First-principles data

formula, symmetry, case, functional, result
ψ-In2Au3, -, -1% biaxial strain in the (0001) plane, DFT (PBEsol), density of states within about 0.2 eV of the Fermi level 0.300 states/eV per atom
NiPdCoRu, Pmmm, -1.5% biaxial strain in the (001) plane, DFT (PBE), "density of states within about 0.2 eV of the Fermi level 1.343 states/eV per atom; spin polarisation near the Fermi level -11.92 %; largest spin moment on one atom 1.779 μB; energy relative to the unstrained cell 5.837 meV/atom; mean in-plane stress, positive in tension -4.686 GPa"